Computed values

compound	symmetry	case	theory	remark	net spin on all the Ag atoms [electrons]	net spin on all the Si atoms [electrons]
diamond cubic Si	Fd-3m	Ag on Si's site, charge 0, spin 1/2, about Cs symmetry	HSE06	not the lowest state that a search found; not HSE06's ground state; may be spin-contaminated; sensitive to the k-mesh	0.15	0.84